monoclinic Ra2Ca(BO3)2 (C2/m, No. 12) was studied in r2SCAN, where its distance between the nearest boron and oxygen atoms equals 1.39 angstrom, its distance between the nearest calcium and oxygen atoms equals 2.33 angstrom and its distance between the nearest radium and oxygen atoms equals 2.84 angstrom.
monoclinic K3LaAc2S6 (C2/m, No. 12) was studied in r²SCAN+rVV10, where its distance between the nearest lanthanum and sulfur atoms equals 2.92 angstrom, its distance between the nearest actinium and sulfur atoms equals 2.98 angstrom and its distance between the nearest potassium and sulfur atoms equals 3.23 angstrom.
triclinic C20H14O4 (P-1, No. 2) was studied in r²SCAN+rVV10, where its distance between the nearest carbon and hydrogen atoms equals 1.08 angstrom, its distance between the nearest carbon and oxygen atoms equals 1.21 angstrom and its C–C nearest-neighbor distance equals 1.36 angstrom.
orthorhombic La2Fe2In (Immm, No. 71) was studied in r2SCAN, where its Fe–Fe nearest-neighbor distance equals 2.50 angstrom, its distance between the nearest iron and indium atoms equals 2.77 angstrom and its distance between the nearest lanthanum and iron atoms equals 3.18 angstrom.
Within r2SCAN, orthorhombic Co2SbP (Pmmn, No. 59) is found to have a distance between the nearest cobalt and phosphorus atoms of 2.21 angstrom and a distance between the nearest cobalt and antimony atoms of 2.58 angstrom.
triclinic V2IBr5 (P1, No. 1) was studied in r²SCAN+U+rVV10, where its distance between the nearest vanadium and bromine atoms equals 2.51 angstrom and its distance between the nearest vanadium and iodine atoms equals 2.71 angstrom.
Within r2SCAN, orthorhombic Ni2HfGe (Cmcm, No. 63) is found to have a distance between the nearest nickel and germanium atoms of 2.40 angstrom and a distance between the nearest hafnium and germanium atoms of 2.71 angstrom.
Within r²SCAN+U, monoclinic Na2LiUBr6 (P2_1/c, No. 14) is found to have a distance between the nearest lithium and bromine atoms of 2.70 angstrom, a distance between the nearest uranium and bromine atoms of 2.91 angstrom and a distance between the nearest sodium and bromine atoms of 3.00 angstrom.
Within r2SCAN, orthorhombic CaMgGa4 (Immm, No. 71) is found to have a Ga–Ga nearest-neighbor distance of 2.61 angstrom, a distance between the nearest magnesium and gallium atoms of 2.87 angstrom and a distance between the nearest calcium and gallium atoms of 3.00 angstrom.
Within r2SCAN, orthorhombic Ni5ZnAl2 (Cmmm, No. 65) is found to have a distance between the nearest nickel and zinc atoms of 2.42 angstrom, a distance between the nearest nickel and aluminum atoms of 2.44 angstrom and a Ni–Ni nearest-neighbor distance of 2.48 angstrom.
tetragonal Lu4CoB13 (P4/mnc, No. 128) was studied in r2SCAN, where its B–B nearest-neighbor distance equals 1.76 angstrom, its distance between the nearest cobalt and boron atoms equals 2.12 angstrom and its distance between the nearest lutetium and boron atoms equals 2.51 angstrom.
C13H7Cl2FO2 (P21) was studied in r²SCAN+rVV10, where its distance between the nearest carbon and hydrogen atoms equals 1.08 angstrom, its distance between the nearest carbon and oxygen atoms equals 1.21 angstrom, its distance between the nearest carbon and fluorine atoms equals 1.34 angstrom, its C–C nearest-neighbor distance equals 1.38 angstrom and its distance between the nearest carbon and chlorine atoms equals 1.73 angstrom.
Within r2SCAN, orthorhombic CeGdS3 (Pnma, No. 62) is found to have a distance between the nearest gadolinium and sulfur atoms of 2.77 angstrom and a distance between the nearest cerium and sulfur atoms of 2.84 angstrom.
orthorhombic SrNiSi2 (Cmcm, No. 63) was studied in r2SCAN, where its distance between the nearest nickel and silicon atoms equals 2.32 angstrom and its distance between the nearest strontium and silicon atoms equals 3.14 angstrom.
orthorhombic HfZr5In2 (Pbam, No. 55) was studied in r2SCAN, where its distance between the nearest hafnium and zirconium atoms equals 3.14 angstrom, its distance between the nearest zirconium and indium atoms equals 3.14 angstrom and its Zr–Zr nearest-neighbor distance equals 3.15 angstrom.
rhombohedral Cs2CeW3O12 (R-3m, No. 166) was studied in r2SCAN, where its distance between the nearest tungsten and oxygen atoms equals 1.88 angstrom, its distance between the nearest cerium and oxygen atoms equals 2.24 angstrom and its distance between the nearest cesium and oxygen atoms equals 3.29 angstrom.
cubic LuIrZn4 (F-43m, No. 216) was studied in r2SCAN, where its Zn–Zn nearest-neighbor distance equals 2.49 angstrom, its distance between the nearest iridium and zinc atoms equals 2.93 angstrom and its distance between the nearest lutetium and zinc atoms equals 2.94 angstrom.
Within r²SCAN+U, orthorhombic Mn6O5F7 (Amm2, No. 38) is found to have a distance between the nearest manganese and oxygen atoms of 1.83 angstrom and a distance between the nearest manganese and fluorine atoms of 1.98 angstrom.
Within r2SCAN, Ti2NbSi2 (P4/mbm) is found to have a Si–Si nearest-neighbor distance of 2.38 angstrom, a distance between the nearest titanium and silicon atoms of 2.56 angstrom and a distance between the nearest niobium and silicon atoms of 2.65 angstrom.
Within r2SCAN, hexagonal BaEuCd4 (P6/mmm, No. 191) is found to have a Cd–Cd nearest-neighbor distance of 2.95 angstrom, a distance between the nearest europium and cadmium atoms of 3.36 angstrom and a distance between the nearest barium and cadmium atoms of 3.79 angstrom.
Cs4CaSn3Br12 (Im-3m) was studied in r²SCAN+rVV10, where its distance between the nearest calcium and bromine atoms equals 2.84 angstrom, its distance between the nearest tin and bromine atoms equals 2.88 angstrom and its distance between the nearest cesium and bromine atoms equals 4.07 angstrom.
Within r²SCAN+rVV10, Ca3Ru (Cmcm) is found to have a distance between the nearest calcium and ruthenium atoms of 2.84 angstrom.
tetragonal Zr2FePdBi2 (I-42d, No. 122) was studied in r2SCAN, where its distance between the nearest iron and bismuth atoms equals 2.70 angstrom, its distance between the nearest zirconium and iron atoms equals 2.70 angstrom and its distance between the nearest palladium and bismuth atoms equals 2.79 angstrom.
Li3NiMn3O8 (P-1) was studied in r²SCAN+U, where its distance between the nearest manganese and oxygen atoms equals 1.90 angstrom, its distance between the nearest nickel and oxygen atoms equals 2.03 angstrom and its distance between the nearest lithium and oxygen atoms equals 2.04 angstrom.